Computed values

1. orthorhombic Cd3ZnTe2Se2 in Cmm2: PBE+D3(BJ) (remark: doubtful: it includes the strain energy of another functional's geometry) energy of mixing from Cd3ZnTe4 and Cd3ZnSe4 in the P-43m structure 14.55 meV/atom